Q: What does r²SCAN+D3(BJ)-ATM give for N_O (site 2 of 2) in triclinic TaV2MoO6 [P1] (1 in 18) (remark: doubtful)?
A: The M_tot per cell is 8 μ_B and the largest single-site spin moment (m_max) is 2.096 μ_B.

Q: What does DFT (PBEsol) give for neutral Mn_Cl in orthorhombic HMnOCl [Cmc21] (32-atom cell)?
A: The M_tot per cell is 4 μ_B and the largest single-site spin moment (m_max) is 4.209 μ_B.

Task: estimate the HLE16 result for a vanadium dopant on a Zr site in a sheet of ZrS2 (6.25% V).
Answer: M_tot per cell 1 μ_B and largest single-site spin moment (m_max) 1.798 μ_B

Q: What does r²SCAN+D3(BJ)-ATM give for Li_Sn in Ruddlesden-Popper Ba2SnO4 (1 in 5)?
A: The M_tot per cell is 3 μ_B and the largest single-site spin moment (m_max) is 0.706 μ_B.